DFT results

With LAK on r2SCAN geometries, we obtain for 4.5×10²⁰ cm⁻³ N-doped SiC (polytype 3C, F-43m, Si-site dopant fraction 0.926%) (periodic array of neutral dopants, at the undoped r2SCAN lattice, site symmetry 3m, no spin-orbit coupling) (remark: not checked against measurements) a computed mean energy of the majority-spin N p level in the gap (above the valence band edge) of 1.11 eV, a computed bottom of the majority-spin N p level in the gap (above the valence band edge) of 1.06 eV, a computed top of the majority-spin N p level in the gap (above the valence band edge) of 1.12 eV, an occupation of the majority-spin N-p level between the VBM and CBM of 100 % and a share on N of the majority-spin N p level in the gap of 36 %.
Calculations on 4H-SiC (P63mc) with N on 6.25% of the Si sites (3.0×10²¹ cm⁻³) (periodic array of neutral dopants, site beside 4 C (quasi-cubic), at the undoped r2SCAN lattice, site symmetry m, no spin-orbit coupling) with r²SCAN (remark: not checked against measurements; another form is close in energy, and other methods may prefer it; the valence band edge is ill-defined) yield a computed mean energy of the majority-spin N p level in the gap (above the valence band edge) of 0.77 eV, a computed bottom of the majority-spin N p level in the gap (above the valence band edge) of 0.47 eV, a computed top of the majority-spin N p level in the gap (above the valence band edge) of 1.04 eV, an occupation of the majority-spin N-p level between the VBM and CBM of 100 % and a share on N of the majority-spin N p level in the gap of 32 %.
Calculations on 4H-SiC (space group P6₃mc) in which N replaces 2.78% of the Si atoms (1.3×10²¹ cm⁻³) (periodic array of neutral dopants, site beside 4 C (quasi-cubic), at the undoped r2SCAN lattice, site symmetry m, no spin-orbit coupling) with TASK on r2SCAN geometries (remark: not checked against measurements; another form is close in energy, and other methods may prefer it; the valence band edge is ill-defined) yield a computed mean energy of the majority-spin N p level in the gap (above the valence band edge) of 1.04 eV, a computed bottom of the majority-spin N p level in the gap (above the valence band edge) of 0.74 eV, a computed top of the majority-spin N p level in the gap (above the valence band edge) of 1.19 eV, an occupation of the majority-spin N-p level between the VBM and CBM of 100 % and a share on N of the majority-spin N p level in the gap of 34 %.